(101) surface of α-cristobalite SiO2 with 4.9 Q³ silanols per nm², reaction O-SiMe2Cl* + NH3 → O-SiMe2(NH2)* + HCl (co-reactant's ligand exchange; following O-H* + SiMe2Cl2 → O-SiMe2Cl* + HCl; the grafted Si is bonded to one O of the surface), cell area 1.63 nm² / transition-state theory on r2SCAN+rVV10 (remark: this method missed its lab check on barriers; a higher saddle may lie on the way; the products lie above the transition state) / log10 of the rate of crossing the barrier in s⁻¹ (from the gas at 1 Torr, per free site, 100 °C): -1.7 / log10 of the rate of crossing the barrier in s⁻¹ (from the gas at 1 Torr, per free site, 200 °C): -1.1 / log10 of the rate of crossing the barrier in s⁻¹ (from the gas at 1 Torr, per free site, 300 °C): -0.8 / log10 of the rate of crossing the barrier in s⁻¹ (from the gas at 1 Torr, per free site, 400 °C): -0.5 / log10 of the rate constant of crossing the barrier in s⁻¹ (from the adsorbed state, 100 °C): 0.6 / log10 of the rate constant of crossing the barrier in s⁻¹ (from the adsorbed state, 200 °C): 2.8